At the r²SCAN level, B2 Ru5 Sc2 W1 in P4/mbm shows a volume of 13 Å³ per atom.

At the r²SCAN level, Ga4 Ni1 Rh2 Sr1 in R-3m shows a nearest neighbours (Ni–Ga) of 2.51 Å, a nearest neighbours (Rh–Ga) of 2.53 Å and a nearest neighbours (Sr–Ga) of 3.21 Å.

According to r2SCAN+rVV10, Cs2 Li1 Se4 V1 in Fddd has a volume of 33 Å³ per atom.

According to r²SCAN, K3IrF8 in I4/mmm has a computed band gap of 3.0 eV.

At the r²SCAN level, Au1 In2 Mg5 in Pbam shows a width of hyperbolic range of 0.00 eV and a mean interband ε2 from 800 to 2500 nm of 68.

According to r2SCAN+rVV10, F1 I1 Rb2 in P4/nmm has a distance to the next valence band of 0.00 eV.

According to r²SCAN, N3 P1 Th3 in R-3 has a hole mass (in the ab plane) of 2.7 m_e and a hole mass (along c) of 0.64 m_e.

According to r2SCAN+rVV10, RbTh2Se6 in Immm has an elastic constant (C44) of 13.4 GPa, an elastic constant (C55) of 26.2 GPa and an elastic constant (C66) of 26.8 GPa.

At the r²SCAN level, Ca8 Ir1 Pd2 in Cm shows an energy of formation of -0.4 eV per atom.

According to r2SCAN+rVV10, calcium perrhenate (CaRe2O8) in P-3m1 has an electron density of states mass of 3.2 m_e, an effective density of conduction states at 300 K of 1.5e+20 per cm³, a distance to the next conduction band of 0.00 eV, a hole mass of 4.9 m_e, a hole density of states mass of 13 m_e and an effective density of valence states at 300 K of 1.2e+21 per cm³.

According to HSE06, Eu2 Gd1 O6 Sb1 in I4/m has a computed least direct gap of 2.42 eV.

At the r2SCAN+rVV10 level, C14H12O3 in P-1 shows a mean Bader basin volume (C) of 10.1 Å³, a mean Bader basin volume (H) of 6.2 Å³ and a mean Bader basin volume (O) of 15.4 Å³.

At the r2SCAN+U level, chromium(II) chloride (CrCl2) in P21/c shows a field gradient Vzz (Cr) of -3.83 ×10²¹ V/m², a field gradient's asymmetry (Cr) of 0.16, a quadrupole coupling size (Cr) of 13.9 MHz, a highest NQR line (Cr) of 6.98 MHz, a field gradient Vzz (Cl) of -9.60 ×10²¹ V/m² and a field gradient's asymmetry (Cl) of 0.05.

At the r²SCAN level, Ir6 Mn1 Rh1 in P4/mmm shows an electrons per atom (filled shells, Mn 3d) of 5.6, a band centre from the Fermi level (filled shells, Mn 3d) of -3.09 eV, an electrons per atom (filled shells, Rh 4d) of 8.1, a band centre from the Fermi level (filled shells, Rh 4d) of -3.68 eV, an electrons per atom (filled shells, Ir 5d) of 7.9 and a band centre from the Fermi level (filled shells, Ir 5d) of -3.76 eV.

According to r²SCAN, Ir3Ga in I4/mmm has a states at the Fermi level per eV per atom of its element (Ir 5d) of 0.50, a states at the Fermi level per eV per atom of its element (Ga 4s) of 0.040 and a states at the Fermi level per eV per atom of its element (Ga 4p) of 0.11.

According to r2SCAN+rVV10, Cl4 Fr2 Pb1 in I4/mmm has an energy of formation of -1.9 eV per atom.

According to r2SCAN+U, B1 Cr1 Mg1 O4 in Pnma has a volume of 9 Å³ per atom.

According to r²SCAN, Ca1 Cs1 O4 V1 in P21/m has a nearest neighbours (V–O) of 1.69 Å, a nearest neighbours (Ca–O) of 2.33 Å and a nearest neighbours (Cs–O) of 2.95 Å.

According to r2SCAN shifted to the HSE06 gap + SOC, H6 K1 Pb1 Rh1 in F-43m has a refractive index at long wavelengths of 2.33, an electronic permittivity of 5.43, a refractive index at 589 nm of 2.49, a Abbe number of 10, an onset of direct absorption at 1 per μm of 2.97 eV and a computed onset above band gap of 0.41 eV.

According to r²SCAN, Fe1 Ir3 in Pmmm has a states at the Fermi level per eV per atom of its element (Fe 3d) of 0.86 and a states at the Fermi level per eV per atom of its element (Ir 5d) of 0.79.

At the r²SCAN level, Co2 In3 Sc3 Zn1 in P-6 shows a states at the Fermi level of 0.72 per eV per atom.

According to r²SCAN, Ti5Al in P-62m has a bulk modulus of 120 GPa.

At the HSE06 level, Al2 Mo1 O6 in P42/mnm shows a computed band gap of 2.2 eV.

According to r²SCAN, Ca2 Ir4 Mn1 P3 in P-4m2 has a sizes of spin moments (with spin-orbit coupling, Mn) of 3.32 μB.

At the r²SCAN level, Hf2 Mg1 N6 Sc3 in C2/m shows a mean Bader charge (Mg) of 1.72 e, a mean Bader charge (Sc) of 1.84 e, a mean Bader charge (Hf) of 2.27 e and a mean Bader charge (N) of -1.97 e.

According to r²SCAN, Fe2 Pd1 Rh5 in I4/mmm has a volume of 14 Å³ per atom.

According to r2SCAN+rVV10, Ba3Y3MgSe8 in R-3m has a colour CIELAB (L*) of 47, a colour CIELAB (a*) of -1, a colour CIELAB (b*) of -8 and a colour CIELAB (C*) of 8.

At the r2SCAN+rVV10 level, P3 S1 Te4 Y8 in R-3m shows a nearest neighbours (Y–P) of 2.77 Å, a nearest neighbours (Y–S) of 2.81 Å and a nearest neighbours (Y–Te) of 3.10 Å.

According to r2SCAN+rVV10, Al1 Cs1 Rb2 Sb2 in Ibam has a field gradient Vzz (Cs) of -15.9 ×10²¹ V/m², a field gradient's asymmetry (Cs) of 0.11, a quadrupole coupling size (Cs) of 1.32 MHz, a highest NQR line (Cs) of 0.282 MHz, a field gradient Vzz (Rb) of -5.91 ×10²¹ V/m² and a field gradient's asymmetry (Rb) of 0.65.

At the r2SCAN+rVV10 level, Bi1 Hf1 Sn1 in P4/nmm shows a field gradient Vzz (Hf) of -6.97 ×10²¹ V/m², a field gradient's asymmetry (Hf) of 0.00, a quadrupole coupling size (Hf) of 568 MHz, a highest NQR line (Hf) of 122 MHz, a field gradient Vzz (Sn) of -21.4 ×10²¹ V/m² and a field gradient's asymmetry (Sn) of 0.00.

At the r²SCAN level, La1 Ni1 Si1 in P21/c shows a mean Bader charge (La) of 1.40 e, a mean Bader charge (Ni) of -0.92 e and a mean Bader charge (Si) of -0.47 e.

According to r2SCAN+rVV10, As1 Ga3 Se3 in Cm has a field gradient Vzz (As) of 3.61 ×10²¹ V/m², a field gradient's asymmetry (As) of 0.88, a quadrupole coupling size (As) of 27.2 MHz and a highest NQR line (As) of 15.2 MHz.